DFT results

CdZnTe2 (space group R3m), copper dopant on a zinc site (CuZn), 1 in 7 by HSE06 hybrid DFT => computed largest eigenvalue gap in the neighborhood of the Fermi level 1.623 eV, computed energy gap between occupied and unoccupied states 0.000 eV
Rb2CaZn2SeS3 (space group Cm) by SevenNet-0 (machine-learned potential) => formation energy from the elements -1.25 eV per atom